{"compound": "clean β-Si3N4(0001) slab", "system": "surface N atom (bonded to 2 Si, and to Si of the adsorbate; 0.2 Å below the adsorbate-free surface's top heavy atom; N-Si 1.73 to 1.74 Å, N-adsorbate Si 1.76 Å) beside reacted Si2H6 (split into SiH2 (on N and Si), H (on Si) and SiH3 (on N and Si)), adsorbed at a surface density of 0.67 × 10¹⁴ per cm²", "method": "PBEsol ΔSCF on r²SCAN+rVV10 geometries", "remark": "its lab check passed, but had no case like this; the surface is metastable, as it has a lower form; other products may be lower", "N 1s BE (vs. E_vac of the adsorbate-free surface, one-point calibration to experiment) [eV]": 403.15, "N 1s binding energy shift relative to the substrate peak [eV]": 0.33}
{"compound": "amorphous InGaZnO4 with 6.9 OH per nm²", "system": "N atom (in C12H29N3Ta; bonded to C and Ta) of the adsorbed product of the step O-H* + Ta(NtBu)(NEt2)3 → O-Ta(NtBu)(NEt2)2* + HNEt2, coverage 0.86 per nm²", "method": "HSE06 ΔSCF on r²SCAN+rVV10 geometries", "remark": "its lab check passed, but had no case like this; one small patch, and a learned potential made the glass; the surface is metastable, as it has a lower form; the product may have lower forms", "N 1s BE (vs. E_vac of the adsorbate-free surface, one-point calibration to experiment) [eV]": 401.14}
{"compound": "AlN(10-10), with one NH2 on each top Al and one H on each top N", "system": "N atom (in H7N3Ta; bonded to 2 H and Ta; one of 2 alike) of the adsorbed product of the step N-H* + N-Ta(NH2)4* → (N)2Ta(NH2)3* + NH3 (earlier: TaCl5 binds at N-H and loses Cl as HCl, then NH3 replaces the grafted group's Cl with NH2, releasing HCl (four times)), coverage 1.08 per nm²", "method": "PBEsol ΔSCF on r²SCAN+rVV10 geometries", "remark": "its lab check passed, but had no case like this; one NH2 had gained or lost an atom beforehand, which the equation doesn't show; the product may have lower forms", "N 1s BE (vs. E_vac of the adsorbate-free surface, one-point calibration to experiment) [eV]": 402.34, "N 1s binding energy shift relative to the substrate peak [eV]": 1.40}
{"compound": "clean Pd(111) surface", "system": "N atom (in H3N2; bonded to 2 H and N, and to Pd of the surface) of the adsorbed product of the step N2H4 → NHNH2* + H* (N2H4 dissociates at a bond to H), adsorbed at a surface density of 0.95 × 10¹⁴ per cm²", "method": "RPBE ΔSCF on r²SCAN+rVV10 geometries", "remark": "the product may have lower forms", "N 1s core-level binding energy relative to EF (calibrated against one experimental peak) [eV]": 400.25}
{"compound": "hydroxylated monoclinic HfO2(-111) surface (2.3 terminal OH/nm², 2.3 bridging OH/nm²)", "system": "N atom (in C4H12N2Sn; bonded to 2 C and Sn, and to Hf of the surface) of the adsorbed product of the step O-H* + O-Sn(NMe2)3* → (O)2Sn(NMe2)2* + HNMe2 (earlier: Sn(NMe2)4 binds at O-H and loses NMe2 as HNMe2), adsorbed at a surface density of 0.76 × 10¹⁴ per cm²", "method": "r²SCAN ΔSCF on r²SCAN+rVV10 geometries", "remark": "its lab check passed, but had no case like this; the product may have lower forms", "N 1s BE (vs. E_vac of the adsorbate-free surface, one-point calibration to experiment) [eV]": 403.65}
{"compound": "hydroxylated monoclinic ZrO2(-111), with 4.5 bridging OH per nm²", "system": "N atom (bonded to 2 C and Zr; one of 2 alike) of intact adsorbed Zr(NMe2)4, coverage 0.75 per nm²", "method": "PBEsol ΔSCF on r²SCAN+rVV10 geometries", "remark": "its lab check passed, but had no case like this; a bond of the surface opens", "N 1s BE (vs. E_vac of the adsorbate-free surface, one-point calibration to experiment) [eV]": 402.47}
{"compound": "bare CoSi2(111), ending in a Si-Co-Si trilayer", "system": "N atom (bonded to 2 C and Si, and to Si of the surface) of intact adsorbed SiH3(NMe2), coverage 0.91 per nm²", "method": "r²SCAN ΔSCF on r²SCAN+rVV10 geometries", "remark": "its lab check passed, but had no case like this; at best metastable, as a reacted form is lower", "N 1s core-level binding energy relative to EF (calibrated against one experimental peak) [eV]": 399.88}
{"compound": "ZnO(0001) (wurtzite, hydroxylated, 5.6 bridging OH/nm²)", "system": "N atom (in C9H17N2Zr; bonded to 2 C and Zr, and to Zn of the surface; one of 2 alike) of the adsorbed product of the step O-H* + ZrCp(NMe2)3 → O-Zr(C5H5)(NMe2)2* + HNMe2, adsorbed at a surface density of 0.92 × 10¹⁴ per cm²", "method": "r²SCAN ΔSCF on r²SCAN+rVV10 geometries", "remark": "its lab check passed, but had no case like this; the slab has an unscreened polarization field; the slab's own field lowers the top's lines by roughly 0.2 eV against the substrate's; the product may have lower forms", "N 1s BE (vs. E_vac of the adsorbate-free surface, one-point calibration to experiment) [eV]": 400.95}